IrCo3CuAl3 (P4mm, No. 99) by MACE-MPA-0 (machine-learned potential) (remark: without LO-TO splitting) => maximum zone-center phonon frequency (no LO-TO splitting) 386 cm^-1
SrCu2CdSb2 (P-3m1, No. 164) by PET-MAD-S 1.6 (machine-learned potential) (remark: without LO-TO splitting) => maximum zone-center phonon frequency (no LO-TO splitting) 149 cm^-1
Au2NiSn (P4/mmm, No. 123) by HSE06 (remark: without LO-TO splitting) => maximum zone-center phonon frequency (no LO-TO splitting) 156 cm^-1
LiHf2N3 (P-3m1) by BEEF-vdW (remark: without LO-TO splitting) => maximum zone-center phonon frequency (no LO-TO splitting) 640 cm^-1
CdIrNiGa (F-43m, No. 216) by PET-OMat-S (machine-learned potential) (remark: without LO-TO splitting) => maximum zone-center phonon frequency (no LO-TO splitting) 193 cm^-1
BaPbHgO2Cl2 (Cm, No. 8) by MACE-MPA-0+D3(BJ) (machine-learned potential) (remark: without LO-TO splitting) => maximum zone-center phonon frequency (no LO-TO splitting) 548 cm^-1
BaCaMnZn2As2O2 (I4mm, No. 107) by SevenNet-0 (machine-learned potential) (remark: without LO-TO splitting) => maximum zone-center phonon frequency (no LO-TO splitting) 430 cm^-1
MoReGaC (P-3m1, No. 164) by HSE06 (remark: without LO-TO splitting) => maximum zone-center phonon frequency (no LO-TO splitting) 619 cm^-1
In8N7Sb (P-4m2, No. 115) by PBEsol (remark: without LO-TO splitting) => maximum zone-center phonon frequency (no LO-TO splitting) 538 cm^-1
Ag2LaYS4 (I-4m2, No. 119) by PBEsol (remark: without LO-TO splitting) => maximum zone-center phonon frequency (no LO-TO splitting) 310 cm^-1
Ti2Cu2GeSiSb2 (P-4m2, No. 115) by PET-OMat-S (machine-learned potential) (remark: without LO-TO splitting) => maximum zone-center phonon frequency (no LO-TO splitting) 282 cm^-1
Rh4Co2In2BC (I4/mmm, No. 139) by PBEsol (remark: without LO-TO splitting) => maximum zone-center phonon frequency (no LO-TO splitting) 717 cm^-1
Ba6AlSbAs (P-6, No. 174) by PET-OMat-S (machine-learned potential) (remark: without LO-TO splitting) => maximum zone-center phonon frequency (no LO-TO splitting) 175 cm^-1
TaWAl10 (P312) by PET-OMat-S (machine-learned potential) (remark: without LO-TO splitting) => maximum zone-center phonon frequency (no LO-TO splitting) 374 cm^-1
KYNb2O6 (I-42m, No. 121) by SevenNet-l3i5 (machine-learned potential) (remark: without LO-TO splitting) => maximum zone-center phonon frequency (no LO-TO splitting) 579 cm^-1
LaLuO3 (Imma) by MACE-MPA-0 (machine-learned potential) (remark: without LO-TO splitting) => maximum zone-center phonon frequency (no LO-TO splitting) 631 cm^-1
CeBiO2Te (P21/m, No. 11) by MACE-MPA-0 (machine-learned potential) (remark: without LO-TO splitting) => maximum zone-center phonon frequency (no LO-TO splitting) 426 cm^-1
double perovskite La2ZnPtO6 by MACE-MPA-0 (machine-learned potential) (remark: without LO-TO splitting) => maximum zone-center phonon frequency (no LO-TO splitting) 569 cm^-1
NaPbSb (P63mc, No. 186) by PET-OMAD-S (machine-learned potential) (remark: without LO-TO splitting) => maximum zone-center phonon frequency (no LO-TO splitting) 159 cm^-1
Ru2NiSn (P4/mmm, No. 123) by r²SCAN (remark: without LO-TO splitting) => maximum zone-center phonon frequency (no LO-TO splitting) 272 cm^-1
CaBi2TiO6 (R3, No. 146) by SevenNet-l3i5 (machine-learned potential) (remark: without LO-TO splitting) => maximum zone-center phonon frequency (no LO-TO splitting) 624 cm^-1
MgHgPb2As4 (I-4, No. 82) by PBEsol (remark: without LO-TO splitting) => maximum zone-center phonon frequency (no LO-TO splitting) 283 cm^-1
ZrTaCoSi2 (I-4m2, No. 119) by SevenNet-l3i5 (machine-learned potential) (remark: without LO-TO splitting) => maximum zone-center phonon frequency (no LO-TO splitting) 460 cm^-1
KLiPb2S3 (Cm, No. 8) by PBEsol (remark: without LO-TO splitting) => maximum zone-center phonon frequency (no LO-TO splitting) 391 cm^-1